r2SCAN on r2SCAN+rVV10 geometries predicts that 2H-WSe2 (P63/mmc) with a substitutional F_Se density of 6.7×10²⁰ cm⁻³ (2.08% of the Se sublattice) (layered bulk, q = 0 dopants in a periodic supercell, cell fixed at the host r2SCAN+rVV10 lattice, dopant site m, spin-orbit coupling not included) (remark: not checked against measurements; another form is close in energy, and other methods may prefer it) has a F-projected weight of the conduction-band edge of 0.9 % and a minority-spin CBM minus majority-spin CBM of -0.014 eV.